Relaxed structures from a DFT study of these cases:
- N on O's site with added H near the interface of amorphous Al2O3 on amorphous InGaZnO4
- N on O's site near the interface of amorphous Al2O3 on amorphous InGaZnO4

They can include metastable forms and reference structures, such as a clean host or a free molecule. Learned potentials proposed many of the starting structures, and made any amorphous part.

A periodic cell (Al52Ga20HIn20NO157Zn20, charge +3, net moment 1 μB), relaxed in r2SCAN:
271
Lattice="11 0 0 0 11 0 0 0 25.6374" pbc="T T T"
O 0.296 9.923 0.244
Ga 8.301 3.733 0.314
O 7.581 9.477 0.282
O 5.582 7.138 0.399
In 2.586 3.938 0.488
Zn 6.968 0.264 0.715
Zn 3.584 0.534 0.681
Ga 5.695 5.305 1.034
O 8.929 5.339 1.049
In 3.552 7.493 1.105
O 1.397 7.725 1.148
In 9.438 9.102 1.073
O 5.96 3.276 1.178
In 10.941 6.14 1.177
O 3.847 5.36 1.358
O 3.156 2.211 1.641
O 9.126 2.664 1.608
O 3.36 9.815 1.607
O 0.46 0.976 1.748
Zn 0.023 2.899 1.653
Zn 1.482 9.666 1.844
O 0.936 4.491 2.197
O 5.841 0.318 2.38
O 9.659 7.542 2.542
O 8.8 10.636 2.452
Ga 5.815 2.156 2.576
O 6.392 5.636 2.819
Zn 8.433 5.835 2.911
Ga 10.377 0.33 3.07
O 4.33 7.71 3.087
Ga 2.87 2.038 3.43
Zn 8.867 2.909 3.494
O 0.402 9.748 3.493
In 4.289 9.903 3.494
O 1.058 6.732 3.745
O 7.173 2.131 3.839
O 4.61 2.73 3.892
Zn 4.985 4.744 3.918
Ga 1.365 4.888 3.979
Ga 10.742 8.004 3.982
In 7.368 10.948 4.122
O 2.949 0.394 4.198
O 9.348 4.596 4.223
Zn 2.876 7.154 4.255
In 6.037 7.353 4.331
O 1.675 3.027 4.363
O 10.132 1.504 4.47
O 6.02 9.418 4.505
O 3.228 5.231 4.605
O 7.941 6.955 4.999
Zn 1.614 10.22 5.01
O 2.97 8.855 5.132
O 8.769 10.076 5.442
Ga 5.732 2.471 5.485
O 6.162 4.287 5.515
Zn 0.164 2.954 5.64
O 10.693 8.18 5.795
O 6.572 0.932 5.946
O 0.869 4.893 5.91
In 8.257 5.038 5.906
O 5.112 6.836 6.198
In 9.778 0.561 6.419
In 2.825 4.084 6.406
O 4.176 2.399 6.643
In 8.677 8.278 6.589
Zn 0.295 6.529 6.687
O 0.828 10.771 6.711
In 3.855 8.277 6.937
O 9.763 2.632 7.025
Zn 2.768 0.915 7.079
O 1.548 2.531 7.177
O 9.415 6.312 7.317
Zn 5.67 5.366 7.379
O 4.152 10.376 7.353
O 1.748 7.639 7.588
In 6.301 10.825 7.643
O 7.426 4.471 7.774
O 7.047 8.846 7.815
Ga 0.771 9.237 7.774
O 8.394 0.45 8.056
O 4.006 4.559 8.167
In 8.068 2.572 8.423
O 10.072 9.015 8.534
Ga 4.367 2.655 8.605
O 6.066 1.873 8.681
In 0.254 3.034 8.742
Zn 8.62 5.558 8.931
O 4.198 8.246 9.039
O 3.29 1.105 9.12
O 1.889 9.713 9.279
Ga 3.833 10.139 9.269
O 5.948 6.011 9.511
O 10.891 1.178 9.62
O 9.449 3.863 9.569
Zn 2.165 7.624 9.581
In 6.306 8.125 9.627
In 9.326 10.888 9.82
O 5.662 10.342 9.911
Zn 1.59 0.484 10.024
O 1.64 3.846 10.067
Ga 9.933 7.883 10.096
Ga 4.396 5.206 10.152
O 8.274 7.043 10.179
O 0.406 6.872 10.336
O 4.412 3.342 10.422
Zn 6.153 1.325 10.564
O 8.121 1.522 10.56
O 3.052 6.392 10.788
O 9.746 9.396 11.165
Ga 2.798 2.928 11.282
Zn 7.033 5.821 11.405
In 9.152 3.016 11.529
In 1.139 5.285 11.566
O 3.426 9.29 11.574
O 2.12 1.275 11.693
O 5.172 5.716 12.021
Ga 4.258 7.38 11.976
O 5.997 8.269 11.971
Zn 5.099 10.252 12.055
O 5.267 1.185 12.209
O 10.925 3.461 12.336
O 8.066 4.56 12.362
O 2.699 4.123 12.669
Ga 9.976 9.403 13.004
Ga 1.07 1.056 13.139
Ga 2.345 9.139 13.081
O 10.34 0.243 13.215
O 0.59 8.439 13.384
Zn 4.357 4.63 13.494
O 0.455 5.653 13.537
O 3.396 7.66 13.571
Ga 6.039 1.808 13.734
O 8.562 8.56 13.731
O 7.908 2.062 13.781
Ga 6.767 8.539 13.751
O 5.949 10.204 13.941
O 5.938 3.641 13.964
Al 7.73 4.037 14.041
O 1.965 10.689 13.989
Al 0.114 3.986 14.078
O 0.804 2.308 14.412
Al 0.647 7.044 14.552
In 9.581 1.379 14.842
O 9.463 3.747 14.837
O 7.483 5.596 15.004
O 5.095 1.333 15.318
O 4.268 5.785 15.315
Al 4.935 10.562 15.315
Al 3.748 7.564 15.403
O 5.97 7.86 15.397
O 3.548 9.433 15.363
O 2.047 6.811 15.58
O 10.319 7.209 15.663
O 3.095 3.438 15.811
Al 2.082 10.373 15.783
O 0.723 4.272 15.953
Al 5.915 5.754 15.956
Al 8.733 6.423 16.026
O 9.188 10.44 15.954
Al 1.47 2.526 16.14
Al 2.493 5.113 16.078
O 2.299 0.983 16.363
Al 4.587 2.71 16.43
O 0.658 9.522 16.41
Al 9.996 8.807 16.542
O 10.626 1.916 16.617
N 7.983 10.612 16.586
Al 9.877 3.611 16.712
O 5.79 3.989 16.703
O 8.38 8.025 16.671
Al 6.884 8.887 16.834
O 5.46 10.041 16.926
O 8.138 2.743 17.064
O 8.987 5.1 17.177
O 3.941 7.625 17.347
O 6.694 6.111 17.509
Al 7.301 4.289 17.625
H 5.986 0.233 17.771
Al 8.01 1.17 17.76
O 2.804 10.14 17.792
O 2.506 5.244 17.857
O 4.274 1.914 17.994
Al 4.26 9.223 17.971
O 1.595 2.607 18.091
Al 2.648 1.034 18.234
Al 1.135 9.541 18.2
O 6.468 0.704 18.51
O 10.351 3.513 18.53
Al 2.832 6.838 18.502
O 10.231 9.061 18.496
O 6.714 8.608 18.618
Al 10.918 1.804 18.66
Al 1.187 4.31 18.715
O 1.422 7.881 18.674
O 0.883 0.21 18.824
O 9.34 0.826 18.822
O 0.114 5.715 18.942
Al 7.206 6.912 19.017
Al 9.439 4.994 19.286
O 8.924 6.805 19.349
Al 10.699 7.372 19.337
O 7.625 4.43 19.366
Al 5.032 1.521 19.6
O 4.574 9.373 19.695
Al 9.492 10.278 19.66
O 3.33 0.813 20
Al 6.323 9.783 20.002
O 3.584 6.67 20.105
O 6.116 6.326 20.307
O 1.917 4.224 20.386
O 0.464 1.923 20.461
O 5.951 2.788 20.503
O 8.008 10.06 20.483
Al 0.965 0.211 20.729
Al 6.32 4.567 20.722
O 5.746 0.35 20.84
O 1.934 9.682 20.755
O 9.819 4.696 21.007
Al 3.641 10.235 21.016
O 0.056 7.458 21.063
O 10.424 10.39 21.099
Al 2.975 5.411 21.163
Al 5.003 7.431 21.21
Al 1.312 2.987 21.517
O 6.279 8.715 21.529
O 4.416 4.543 21.713
Al 6.671 1.646 21.807
Al 1.616 8.157 21.788
Al 0.071 5.767 21.88
O 3.596 8.458 22.003
O 1.848 6.313 22.184
Al 7.679 9.607 22.182
O 8.3 2.352 22.254
O 7.218 4.842 22.3
Al 8.894 4.196 22.44
O 1.047 0.432 22.526
O 2.705 2.435 22.518
O 0.508 4.001 22.68
O 3.912 10.948 22.742
Al 4.183 3.291 22.915
Al 10.639 10.242 22.898
O 7.093 0.104 23.025
O 5.122 6.73 23.028
O 9.121 9.07 23.037
O 5.613 2.255 23.145
O 9.8 5.917 23.157
Al 2.504 0.84 23.311
O 0.794 8.86 23.297
Al 6.543 5.826 23.614
Al 4.145 8.106 23.642
Al 5.41 10.97 23.729
Al 9.287 7.446 23.803
Al 8.73 1.711 23.872
O 10.046 0.546 24.191
O 9.347 3.528 24.219
O 7.556 7.204 24.162
O 5.392 9.238 24.258
Al 0.122 3.952 24.363
O 4.099 3.49 24.677
O 2.849 8.027 24.775
O 2.182 0.523 24.971
Al 5.75 2.681 25.032
O 6.6 4.65 24.994
Al 1.055 8.393 25.032
O 7.533 1.986 25.181
O 1.015 5.173 25.238
Al 6.57 8.284 25.184
O 5.243 0.849 25.282
O 10.275 7.667 25.261
O 0.647 2.594 25.362
Al 0.481 0.756 25.513

A periodic cell (Al52Ga20HIn20NO157Zn20, charge +3, net moment 1 μB), relaxed in r2SCAN:
271
Lattice="11 0 0 0 11 0 0 0 25.6374" pbc="T T T"
O 0.303 9.918 0.245
Ga 8.307 3.736 0.314
O 7.59 9.476 0.275
O 5.589 7.132 0.404
In 2.595 3.929 0.48
Zn 6.982 0.267 0.707
Zn 3.596 0.525 0.67
Ga 5.703 5.299 1.036
O 8.935 5.34 1.052
In 3.553 7.481 1.111
In 9.445 9.096 1.073
O 5.97 3.269 1.173
In 10.947 6.134 1.175
O 1.397 7.719 1.152
O 3.854 5.349 1.355
O 3.167 2.203 1.629
O 9.133 2.661 1.601
Zn 0.03 2.893 1.648
O 3.37 9.806 1.596
O 0.469 0.972 1.744
Zn 1.492 9.662 1.843
O 0.944 4.485 2.192
O 5.849 0.311 2.367
O 8.809 10.633 2.447
O 9.667 7.539 2.543
Ga 5.822 2.147 2.57
O 6.397 5.626 2.82
Zn 8.441 5.834 2.917
Ga 10.387 0.323 3.067
O 4.33 7.698 3.089
Ga 2.876 2.029 3.418
Zn 8.87 2.899 3.488
O 0.412 9.743 3.491
In 4.298 9.891 3.484
O 1.065 6.723 3.749
O 7.178 2.119 3.836
O 4.615 2.719 3.886
Zn 4.989 4.732 3.918
Ga 1.373 4.878 3.975
Ga 10.753 8 3.981
In 7.375 10.938 4.118
O 2.955 0.382 4.176
O 9.354 4.584 4.22
Zn 2.881 7.145 4.267
In 6.041 7.341 4.33
O 1.681 3.015 4.354
O 10.137 1.495 4.466
O 6.029 9.405 4.49
O 3.234 5.219 4.606
O 7.947 6.94 4.994
Zn 1.628 10.218 5.007
O 2.981 8.851 5.133
O 8.779 10.064 5.434
Ga 5.731 2.454 5.483
O 6.163 4.27 5.514
Zn 0.167 2.94 5.63
O 10.701 8.171 5.795
O 6.565 0.912 5.942
O 0.873 4.875 5.905
In 8.262 5.021 5.903
O 5.115 6.824 6.196
In 9.782 0.551 6.416
In 2.827 4.064 6.402
O 4.177 2.381 6.644
In 8.682 8.267 6.586
Zn 0.299 6.512 6.678
O 0.833 10.759 6.706
In 3.864 8.27 6.939
O 9.761 2.625 7.016
Zn 2.767 0.894 7.097
O 1.548 2.514 7.17
O 9.42 6.296 7.308
Zn 5.67 5.348 7.37
O 4.149 10.361 7.375
O 1.755 7.62 7.577
In 6.295 10.813 7.648
O 7.426 4.459 7.771
O 7.044 8.831 7.805
Ga 0.771 9.216 7.757
O 8.391 0.439 8.047
O 4.011 4.542 8.168
In 8.066 2.56 8.421
O 10.07 8.998 8.514
Ga 4.368 2.635 8.606
O 6.066 1.86 8.687
In 0.251 3.028 8.727
Zn 8.625 5.544 8.924
O 4.204 8.224 9.04
O 3.289 1.091 9.129
O 1.881 9.691 9.27
Ga 3.832 10.111 9.305
O 5.95 5.992 9.52
O 10.887 1.171 9.603
O 9.448 3.85 9.563
Zn 2.165 7.601 9.566
In 6.312 8.11 9.62
In 9.325 10.879 9.81
O 5.675 10.327 9.912
Zn 1.578 0.463 10.008
O 1.634 3.846 10.051
Ga 4.393 5.184 10.144
Ga 9.932 7.873 10.081
O 8.275 7.03 10.164
O 0.405 6.86 10.32
O 4.407 3.322 10.425
Zn 6.153 1.306 10.572
O 8.122 1.509 10.555
O 3.055 6.378 10.783
O 9.747 9.386 11.143
Ga 2.777 2.915 11.261
Zn 7.028 5.8 11.385
In 9.159 2.997 11.523
O 3.445 9.31 11.536
In 1.132 5.282 11.56
O 2.107 1.263 11.674
O 5.168 5.681 12.03
Ga 4.266 7.349 11.97
O 5.995 8.239 11.959
Zn 5.132 10.222 12.077
O 5.303 1.153 12.238
O 10.92 3.487 12.329
O 8.042 4.527 12.345
O 2.683 4.096 12.661
Ga 2.348 9.152 13.028
Ga 9.977 9.389 12.985
Ga 1.08 1.036 13.131
O 10.352 0.234 13.166
O 0.605 8.445 13.352
Zn 4.352 4.566 13.472
O 0.475 5.667 13.54
O 3.382 7.675 13.542
O 8.59 8.433 13.637
Ga 6.803 8.486 13.736
Ga 6.079 1.765 13.763
O 7.941 2.066 13.771
O 5.938 3.603 14.023
Al 7.745 4.015 14.029
O 6.024 10.153 13.95
O 2.002 10.684 13.971
Al 0.13 3.995 14.071
O 0.794 2.296 14.4
Al 0.679 7.069 14.543
In 9.619 1.372 14.828
O 9.477 3.767 14.836
O 7.5 5.58 14.978
O 4.225 5.739 15.276
O 5.871 7.71 15.292
O 5.188 1.273 15.379
Al 3.769 7.559 15.361
O 3.617 9.441 15.37
Al 5.076 10.484 15.377
O 2.068 6.83 15.582
O 10.352 7.247 15.655
O 3.122 3.417 15.798
Al 2.138 10.378 15.76
O 9.295 10.473 15.833
O 0.753 4.279 15.929
Al 5.895 5.737 15.862
Al 8.772 6.46 15.942
Al 1.482 2.53 16.129
Al 2.525 5.111 16.051
O 2.3 0.99 16.357
Al 4.631 2.712 16.413
O 0.698 9.529 16.377
O 8.346 8.08 16.523
Al 9.978 8.865 16.502
N 8.128 10.747 16.528
O 10.624 1.949 16.623
Al 9.882 3.643 16.702
O 5.795 4.06 16.726
Al 6.688 8.325 16.96
O 5.58 9.831 16.955
O 8.15 2.816 17.108
O 8.981 5.163 17.146
O 3.973 7.617 17.347
O 6.646 6.341 17.411
Al 7.328 4.34 17.58
Al 8.072 1.202 17.722
H 6.131 0.085 17.752
O 2.535 5.244 17.837
O 2.835 10.165 17.778
O 4.308 1.932 17.973
Al 4.251 9.218 17.985
O 1.61 2.624 18.084
Al 1.144 9.568 18.15
Al 2.674 1.056 18.22
O 6.524 0.679 18.45
O 10.363 3.552 18.518
Al 2.837 6.841 18.488
O 10.238 9.086 18.454
Al 10.934 1.825 18.65
Al 1.22 4.322 18.703
O 1.451 7.92 18.655
O 6.775 8.48 18.747
O 0.909 0.224 18.809
O 9.362 0.863 18.844
O 0.166 5.743 18.927
Al 7.242 6.761 19.126
O 7.567 4.663 19.307
Al 9.493 5.041 19.27
Al 10.742 7.407 19.318
O 8.984 6.829 19.35
Al 5.101 1.502 19.544
Al 9.491 10.289 19.639
O 4.597 9.349 19.706
O 3.384 0.827 19.968
Al 6.361 9.728 20.011
O 3.565 6.682 20.104
O 0.478 1.928 20.448
O 6.037 2.78 20.449
O 1.924 4.228 20.384
O 6.067 6.315 20.374
O 8.029 10.064 20.502
Al 0.971 0.21 20.713
O 5.774 0.339 20.808
Al 6.249 4.563 20.77
O 1.974 9.708 20.765
O 9.818 4.705 20.987
O 0.101 7.466 21.048
Al 3.677 10.276 20.997
O 10.444 10.372 21.076
Al 2.983 5.413 21.159
Al 4.986 7.464 21.22
Al 1.315 2.988 21.512
O 6.286 8.719 21.57
O 4.432 4.51 21.677
Al 6.699 1.633 21.792
Al 1.65 8.169 21.788
Al 0.084 5.778 21.871
O 3.6 8.457 22.024
O 8.325 2.348 22.249
O 1.863 6.304 22.198
Al 7.694 9.611 22.194
O 7.222 4.832 22.304
Al 8.907 4.199 22.432
O 1.046 0.445 22.514
O 2.704 2.439 22.517
O 0.494 3.998 22.669
O 3.93 10.965 22.728
Al 4.19 3.279 22.909
Al 10.653 10.24 22.884
O 7.095 0.106 23.024
O 5.113 6.71 23.043
O 9.138 9.072 23.04
O 5.635 2.271 23.117
O 9.8 5.927 23.135
Al 2.507 0.835 23.301
O 0.811 8.866 23.295
Al 6.55 5.825 23.618
Al 4.148 8.088 23.659
Al 5.417 10.956 23.727
Al 9.292 7.448 23.802
Al 8.75 1.718 23.871
O 10.057 0.544 24.187
O 9.356 3.535 24.22
O 7.561 7.206 24.161
O 5.387 9.232 24.271
Al 0.133 3.944 24.358
O 4.112 3.489 24.666
O 2.849 8.014 24.784
O 2.19 0.511 24.96
Al 5.765 2.681 25.019
O 6.612 4.648 24.996
Al 1.059 8.389 25.032
O 7.545 1.986 25.174
O 1.022 5.167 25.233
Al 6.574 8.281 25.19
O 5.252 0.853 25.267
O 10.283 7.661 25.256
O 0.66 2.586 25.355
Al 0.49 0.748 25.508

A periodic cell (Al52Ga20HIn20NO157Zn20, charge +4), relaxed in r2SCAN:
271
Lattice="11 0 0 0 11 0 0 0 25.6374" pbc="T T T"
O 0.286 9.92 0.248
Ga 8.29 3.739 0.325
O 7.577 9.478 0.274
O 5.566 7.13 0.395
In 2.583 3.934 0.496
Zn 6.985 0.27 0.729
Zn 3.585 0.525 0.682
Ga 5.689 5.302 1.04
O 8.924 5.345 1.05
In 3.536 7.485 1.121
In 9.429 9.1 1.078
O 5.962 3.272 1.177
In 10.935 6.138 1.181
O 1.383 7.724 1.159
O 3.843 5.352 1.373
O 3.159 2.204 1.639
O 9.122 2.664 1.605
O 3.349 9.812 1.611
O 0.457 0.976 1.749
Zn 0.018 2.898 1.657
Zn 1.471 9.665 1.852
O 0.934 4.491 2.195
O 5.827 0.316 2.376
O 8.778 10.649 2.436
O 9.649 7.546 2.546
Ga 5.79 2.153 2.572
O 6.385 5.64 2.818
Zn 8.425 5.845 2.912
Ga 10.359 0.333 3.061
O 4.315 7.709 3.096
Ga 2.857 2.037 3.428
Zn 8.845 2.912 3.488
O 0.383 9.754 3.493
In 4.273 9.903 3.5
O 7.152 2.134 3.834
O 1.042 6.734 3.755
O 4.594 2.735 3.891
Zn 4.965 4.75 3.904
Ga 1.354 4.891 3.979
Ga 10.73 8.01 3.986
In 7.349 10.952 4.118
O 2.939 0.399 4.208
O 9.344 4.595 4.217
Zn 2.861 7.158 4.269
In 6.027 7.359 4.329
O 1.665 3.03 4.357
O 10.115 1.507 4.459
O 6.002 9.424 4.514
O 3.216 5.235 4.609
O 7.935 6.96 4.986
Zn 1.596 10.228 5.008
O 2.953 8.863 5.137
O 8.758 10.073 5.423
Ga 5.728 2.477 5.474
O 6.15 4.296 5.503
Zn 0.147 2.952 5.619
O 10.689 8.193 5.802
O 0.856 4.887 5.914
In 8.25 5.044 5.894
O 6.578 0.947 5.954
O 5.104 6.845 6.196
In 9.762 0.56 6.401
In 2.812 4.075 6.397
O 4.177 2.405 6.646
In 8.663 8.283 6.577
Zn 0.288 6.529 6.678
O 0.809 10.777 6.711
In 3.848 8.285 6.936
O 9.754 2.631 7.012
Zn 2.77 0.91 7.068
O 1.543 2.518 7.162
Zn 5.651 5.349 7.336
O 9.402 6.322 7.303
O 4.146 10.381 7.364
O 1.74 7.638 7.587
In 6.29 10.831 7.642
O 7.406 4.479 7.761
O 7.038 8.854 7.809
Ga 0.757 9.233 7.756
O 8.386 0.458 8.048
O 3.999 4.563 8.17
In 8.049 2.578 8.397
O 10.062 9.031 8.533
Ga 4.358 2.649 8.605
O 6.055 1.873 8.696
In 0.244 3.043 8.704
Zn 8.599 5.575 8.91
O 4.191 8.246 9.038
O 3.275 1.11 9.123
O 1.874 9.719 9.27
Ga 3.823 10.139 9.284
O 9.442 3.883 9.525
O 5.939 6.007 9.536
Zn 2.157 7.634 9.573
In 6.3 8.125 9.615
O 10.863 1.23 9.678
In 9.318 10.901 9.807
O 5.655 10.342 9.926
Zn 1.562 0.493 9.995
O 1.615 3.864 10.045
Ga 4.364 5.202 10.114
Ga 9.915 7.895 10.082
O 8.262 7.049 10.168
O 0.398 6.904 10.346
O 4.386 3.342 10.428
Zn 6.146 1.33 10.58
O 8.112 1.529 10.562
O 3.04 6.392 10.784
Ga 2.753 2.928 11.25
O 9.712 9.405 11.162
Zn 6.996 5.777 11.356
In 9.183 3.034 11.456
In 1.126 5.312 11.549
O 3.437 9.295 11.549
O 2.11 1.265 11.68
O 5.15 5.704 12.04
Ga 4.254 7.366 11.974
O 5.994 8.257 11.977
Zn 5.128 10.232 12.059
O 5.283 1.162 12.244
O 10.911 3.523 12.325
O 8.022 4.514 12.32
O 2.644 4.097 12.665
Ga 2.336 9.149 13.029
Ga 9.976 9.401 12.984
Ga 1.11 1.032 13.149
O 10.37 0.234 13.231
Zn 4.32 4.573 13.436
O 0.592 8.461 13.38
O 0.484 5.694 13.551
O 3.371 7.682 13.559
Ga 6.787 8.495 13.733
Ga 6.031 1.79 13.769
O 7.887 2.076 13.823
O 8.587 8.545 13.758
O 5.907 3.632 14.02
Al 7.726 4.013 14.002
O 6.016 10.161 13.964
O 2.022 10.678 13.995
Al 0.144 4.023 14.054
O 0.801 2.318 14.393
Al 0.676 7.085 14.566
In 9.636 1.484 14.771
O 9.483 3.777 14.816
O 7.491 5.576 14.959
O 4.187 5.727 15.276
O 5.845 7.672 15.283
O 5.17 1.278 15.398
Al 3.768 7.554 15.362
O 3.62 9.44 15.427
Al 5.064 10.489 15.376
O 2.057 6.855 15.619
O 10.337 7.239 15.684
O 3.099 3.418 15.814
Al 5.867 5.685 15.812
Al 2.124 10.375 15.786
O 0.735 4.289 15.946
Al 8.74 6.473 15.928
O 9.208 10.533 15.996
Al 1.472 2.537 16.131
Al 2.517 5.12 16.062
O 2.275 0.992 16.369
Al 4.603 2.71 16.433
O 0.649 9.557 16.408
O 8.3 8.111 16.521
O 10.604 1.951 16.613
Al 9.983 8.789 16.586
Al 9.9 3.678 16.695
O 5.78 4.048 16.72
O 5.673 9.837 16.931
Al 6.61 8.188 16.98
N 8.479 10.754 16.987
O 8.134 2.854 17.085
O 8.978 5.184 17.125
O 6.641 6.301 17.393
O 4.03 7.625 17.359
Al 7.315 4.39 17.561
H 6.145 0.122 17.751
O 2.553 5.253 17.848
O 2.832 10.167 17.777
Al 8.024 1.365 17.896
O 4.273 1.937 17.995
Al 4.277 9.251 17.957
O 1.592 2.634 18.09
Al 2.652 1.058 18.232
Al 1.159 9.56 18.192
O 6.486 0.745 18.45
O 10.328 3.542 18.518
Al 2.878 6.848 18.499
O 10.253 9.052 18.486
O 1.465 7.898 18.645
Al 10.95 1.844 18.667
Al 1.242 4.333 18.715
O 0.894 0.228 18.808
O 6.726 8.421 18.759
O 9.362 0.875 18.889
O 0.16 5.723 18.925
Al 7.242 6.725 19.163
O 7.563 4.663 19.299
Al 9.49 5.028 19.288
Al 10.758 7.38 19.337
O 8.985 6.819 19.354
Al 5.055 1.503 19.576
O 4.575 9.381 19.681
Al 9.473 10.254 19.65
O 3.344 0.829 19.988
Al 6.329 9.685 20.027
O 3.574 6.672 20.123
O 1.925 4.221 20.394
O 6.06 6.286 20.396
O 0.469 1.93 20.455
O 6.036 2.766 20.453
O 8.002 10.037 20.489
Al 0.959 0.207 20.722
O 1.949 9.691 20.744
O 5.762 0.326 20.8
Al 6.226 4.541 20.8
O 9.81 4.695 21
Al 3.655 10.26 21.005
O 0.1 7.45 21.058
O 10.425 10.375 21.079
Al 2.977 5.405 21.176
Al 4.98 7.426 21.257
Al 1.307 2.986 21.527
O 6.268 8.694 21.573
O 4.425 4.494 21.687
Al 6.686 1.613 21.81
Al 1.641 8.162 21.803
Al 0.079 5.768 21.898
O 3.591 8.459 22.024
O 1.862 6.3 22.21
Al 7.675 9.598 22.2
O 8.312 2.339 22.255
O 7.208 4.823 22.319
Al 8.894 4.198 22.448
O 1.041 0.435 22.512
O 2.692 2.435 22.529
O 0.493 4.003 22.679
O 3.916 10.959 22.729
Al 4.176 3.272 22.93
Al 10.638 10.239 22.893
O 7.069 0.091 23.015
O 5.091 6.701 23.05
O 9.126 9.068 23.035
O 5.618 2.26 23.123
O 9.782 5.925 23.142
Al 2.496 0.829 23.311
O 0.799 8.866 23.297
Al 6.536 5.823 23.633
Al 4.13 8.09 23.67
Al 5.399 10.953 23.74
Al 9.276 7.447 23.811
Al 8.751 1.728 23.883
O 10.051 0.545 24.185
O 9.35 3.535 24.222
O 7.542 7.211 24.159
O 5.373 9.229 24.271
Al 0.126 3.944 24.371
O 4.104 3.49 24.68
O 2.831 8.017 24.79
O 2.179 0.507 24.967
Al 5.755 2.675 25.032
O 6.605 4.649 25.004
Al 1.043 8.392 25.041
O 7.535 1.984 25.176
O 1.013 5.171 25.238
Al 6.558 8.283 25.198
O 5.241 0.851 25.277
O 10.27 7.664 25.259
O 0.651 2.586 25.361
Al 0.482 0.749 25.518
